[HSE06] m-hafnium oxide, Ru interstitial (Ru_i), charge -1, spin 1/2, about C1 symmetry, nucleus: O with 3 Hf at 2.03 to 2.12 Å, 2.85 Å from the atom with the most spin (remark: this charge is never the stable one): ¹⁷O principal hyperfine coupling constant (smallest in magnitude) = -11.4 MHz, oxygen-17 hyperfine interaction tensor eigenvalue with the middle absolute value = -11.4 MHz, principal component of A(¹⁷O) with the largest absolute value = -29.4 MHz, core spin-polarisation contribution to A_iso(¹⁷O) = 4.69 MHz
[HSE06] α-Al2O3 in R-3c, Sb on Al's site, charge -3, spin 1/2, about C1 symmetry, nucleus: O with 3 Al at 1.80 to 1.86 Å and 1 Sb at 2.12 Å, 2.12 Å from the atom with the most spin (remark: this charge is never the stable one): ¹⁷O principal hyperfine coupling constant (smallest in magnitude) = -51.8 MHz, oxygen-17 hyperfine interaction tensor eigenvalue with the middle absolute value = -52.6 MHz, principal component of A(¹⁷O) with the largest absolute value = -84.6 MHz, core spin-polarisation contribution to A_iso(¹⁷O) = 7.31 MHz
[HSE06] low quartz (silica), complex formed by Sn at the Si position and B at the Si position (Sn_Si–B_Si), charge 0, spin 1/2, about C1 symmetry, nucleus: O with 1 B at 1.50 Å and 1 Sn at 1.97 Å, with the most spin: ¹⁷O principal hyperfine coupling constant (smallest in magnitude) = 26.4 MHz, oxygen-17 hyperfine interaction tensor eigenvalue with the middle absolute value = 30.5 MHz, principal component of A(¹⁷O) with the largest absolute value = -230 MHz, core spin-polarisation contribution to A_iso(¹⁷O) = 74.2 MHz